Calculated properties

Calculations on N on O's site next to N on O's site in monoclinic ZrO2 in P21/c (charge +2, spin 1, on the O site with 3 Zr at a mean 2.09 Å and the O site with 3 Zr at a mean 2.09 Å, about C1 symmetry, nucleus: Zr with 6 O at 2.08 to 2.26 Å and 1 N at 2.29 Å, 3.04 Å from the atom with the most spin) with r2SCAN on HSE06 geometries (remark: the ground state is unsure) yield a quadrupolar coupling constant of ⁹¹Zr of -31.1 MHz and a net unpaired spin inside the atomic Voronoi polyhedron of 0.039 electrons.